glassy Ga2O3, mean spectrum of 8 random O atoms, quenched sample no. 8, free of defects, convolved with a 1 eV broadening function, energies calibrated on the observed peak of ZnO
functional: LAK with a full core hole on r²SCAN geometries
remark: such values missed their lab check; a learned potential made the glass
photon energy at which the O K-edge absorption cross section first reaches 0.25 Mb: 532.75 eV
center of mass of the O K-edge XAS spectrum between 528 and 548 eV: 538.96 eV
energy of the 1st of 2 peaks in the oxygen K-edge X-ray absorption spectrum: 534.9 eV
E_peak (O K-edge XAS, 2nd of 2 peaks): 540.0 eV